Computed values

* α-quartz SiO2 (P3221), F on O's site, charge -1: DFT-r2SCAN (remark: such values missed their lab check) initial-state O 1s binding-energy shift from the perfect crystal (one atom 2.2 Å from the defect's centre) -1.56 eV, initial-state O 1s binding-energy shift from the perfect crystal (one atom 2.4 Å from the defect's centre) -1.54 eV, initial-state O 1s binding-energy shift from the perfect crystal (one atom 2.6 Å from the defect's centre) -1.02 eV, initial-state O 1s binding-energy shift from the perfect crystal (one atom 2.9 Å from the defect's centre) -1.86 eV, initial-state O 1s binding-energy shift from the perfect crystal (one atom 3.1 Å from the defect's centre, the lower in value of 2 sorts there) -1.00 eV, initial-state O 1s binding-energy shift from the perfect crystal (mean over 2 atoms 3.1 Å from the defect's centre, the higher in value of 2 sorts there) -0.81 eV
* monoclinic HfO₂, Cu in an interstitial position, q = +1: DFT-r2SCAN (remark: such values missed their lab check) initial-state O 1s binding-energy shift from the perfect crystal (one atom 1.9 Å from the defect's centre) 0.93 eV, initial-state O 1s binding-energy shift from the perfect crystal (mean over 2 atoms 2.0 Å from the defect's centre) 0.78 eV, initial-state O 1s binding-energy shift from the perfect crystal (one atom 2.4 Å from the defect's centre) 0.32 eV, initial-state O 1s binding-energy shift from the perfect crystal (one atom 2.5 Å from the defect's centre) 0.33 eV, initial-state O 1s binding-energy shift from the perfect crystal (one atom 2.6 Å from the defect's centre) 0.29 eV, initial-state O 1s binding-energy shift from the perfect crystal (one atom 2.8 Å from the defect's centre) 0.15 eV